cubic Ca3Fe2Si3O12 in Ia-3d
functional: revTPSS
formation energy: -2.61 eV atom⁻¹
lab value: formation enthalpy -5775 kJ/mol (andradite, 298 K)

Ba3GeS5 in Pnma
functional: revTPSS
formation energy: -1.73 eV atom⁻¹